Calculations on zinc-blende BeSe (#216) with r2SCAN meta-GGA yield an ω_max(Γ) of the simulation cell of 609.8 cm⁻¹. Calculations on MgCd3Zn3Te7 (#160) with DFT (PBEsol) yield a lowest zone-centre optic mode frequency (negative when imaginary) of 17.48 cm⁻¹.